SevenNet-0 (machine-learned potential) run on SrCaCuO2F2 in Cmcm, on the lattice of SrPbCuO2F2 finished: G_VRH = 35.47 GPa, modulus of elasticity (Hill average) = 89.90 GPa, isotropic Poisson ratio (VRH) = 0.267, vL (polycrystal) = 5.236 km/s, aggregate shear-wave velocity VS = 2.950 km/s, Debye temperature derived from elastic moduli = 394.4 K